At the HSE06 on r2SCAN geometries level, an O atom (bonded to 1 In, 1 Ga and 1 Zn; 3.42 Å from the defect) at an O vacancy (charge 0; the missing O was bonded to 1 Ga and 3 Zn; nearest metals Zn at 1.7 Å, Ga at 1.8 Å, Zn at 2.2 Å, Zn at 3.3 Å and Zn at 3.5 Å) in low-density a-InGaZnO4 (ρ = 5.53 g/cm³) (remark: such values missed their lab check; a learned potential made the glass) shows a ¹⁷O C_Q of 4.77 MHz.